[HSE06 on r2SCAN geometries] amorphous InGaZnO4 cooled from the melt at 3 K/ps, O atom (bonded to 1 In, 1 Ga and 1 Zn; 3.64 Å from the defect) at an O vacancy (charge +2; the missing O was bonded to 2 In, 1 Ga and 1 Zn; nearest metals In at 2.4 Å, In at 2.5 Å, Zn at 2.5 Å, Ga at 2.9 Å and Ga at 3.4 Å) (remark: such values missed their lab check; a learned potential made the glass): ¹⁷O QCC (C_Q) = 4.64 MHz
[HSE06 on r2SCAN geometries] amorphous ternary oxide containing indium and gallium in a mole ratio of 1 to 2, In atom (bonded to 6 O at 2.09 to 2.62 Å), pristine, quenched model 2 (remark: such values missed their lab check, which had only other elements; a learned potential made the glass): ¹¹⁵In C_Q = 259 MHz
[CCSD(T)//PBE0-D3(BJ)] gas-phase reaction SiMe3Cl + HF → SiMe3F + HCl: ΔH_298K for the reaction = -40.6 kJ mol⁻¹
[HSE06-D3(BJ)//r2SCAN+rVV10] α-quartz SiO2(0001) with a silanol number of 9.7 OH/nm² (all geminal), etch step (*O)2SiF(OH) + HF(g) + NH3(g) → (*O)2SiF2 + H2O(g) + NH3(g) (HF replacing OH, with NH3 as the proton's relay), 1.44 nm² surface cell (remark: r2SCAN+rVV10 missed its lab check on barriers; a higher saddle may lie on the way; the saddle covers only a later part of the step; the saddle may be that of another motion): TS energy relative to isolated reactants = -0.57 eV
[PBE0-D3(BJ)//ωB97X-D3(BJ)] gas-phase dissociation BH(NMe2) → BH + NMe2 (remark: not checked against measurements): bond dissociation energy (BDE) at 0 K = 4.90 eV
[CCSD(T)//PBE0-D3(BJ)] gas-phase reaction Ru(MeCp)(dmpd) + H2 → Ru(dmpd)H + MeCpH, dmpd: 2,4-dimethylpentadienyl (remark: not checked against measurements): ΔH_298K for the reaction = 312.0 kJ mol⁻¹
[DLPNO-CCSD(T)/CBS//B3LYP-D4 plus ωB97M-V/SMD solvation with no outer waters] the aqueous equilibrium [CrO2(OH)2] + H2O2 ⇌ [CrO2(O2)(H2O)] + H2O, ligand, in any protonation state: peroxide (remark: not checked against measurements, and ωB97M-V/SMD's mean absolute error on binding constants is 8.1 log units; a large T1 diagnostic): log K at 25 °C = 6.7
[DFT-HSE06] α-Al2O3 in R-3c, no. 167, Al-site vacancy, charge +2, spin 3/2, about C1 symmetry, nucleus: Al with 6 O at 1.82 to 1.99 Å, 1.94 Å from the atom with the most spin (remark: a lower, rearranged state exists; the state is in doubt; the isotropic part lacks core polarization): smallest-magnitude principal component of A(²⁷Al) = -7.03 MHz, ²⁷Al principal hyperfine constant Aii (middle in magnitude) = -8.27 MHz, largest-magnitude principal component of A(²⁷Al) = -8.43 MHz
[r2SCAN+rVV10] hydroxylated bixbyite In2O3(111) (3.4 bridging OH nm⁻²), reaction O-H* + Sn(iPr)(NMe2)3 → O-Sn(iPr)(NMe2)2* + HNMe2 (first ligand exchange), 1.78 nm² surface cell: zero-point energy correction to the activation energy from the adsorbed state = -0.08 eV, ZPE(TS) − ZPE(separated reactants) = -0.07 eV, ZPE correction to the adsorption energy of the unreacted adsorbed state = 0.01 eV, change in zero-point energy from the separated reactants to the separated products = 0.06 eV
[LAK on r2SCAN geometries] a-In–Ga–Zn–O with cation ratio In:Ga:Zn = 1:1:2, O atom (bonded to 1 In and 3 Zn; 2.97 Å from the defect) at an O vacancy (charge 0; the missing O was bonded to 2 In and 2 Zn; nearest metals Zn at 1.7 Å, In at 1.8 Å, In at 2.5 Å, Zn at 2.6 Å and Zn at 3.5 Å) (remark: such values missed their lab check; a learned potential made the glass): ¹⁷O QCC (C_Q) = -3.17 MHz
[DFT-PBEsol] rutile TiO2 with 1 Si for Ti in 8 formula units, (110) film at +2% biaxial strain, space group P1, the ideal rutile cell's axes a ≤ b (remark: not checked against measurements; functionals disagree on how polar it is; for one orientation of the dopants; the cell is polar, so this may be a frozen ferroelectric's response; undoped rutile TiO2 comes out much too soft; includes local shifts around the defects): ionic polarization calculated from formal charges = 3.5 μC/cm2
[HSE06 (relaxed in HSE06)] fluorine interstitial (F_i) in a-In-Ga-Zn-O with In:Ga:Zn = 2:1:3, fluoride site at q = -1, F–Zn bond lengths 1.97, 2.05 and 2.45 Å, EF at the CBM, referenced to ½F2 (remark: a learned potential made the glass; not checked against measurements; one site in one model): formation energy in charge state -1 = -2.97 eV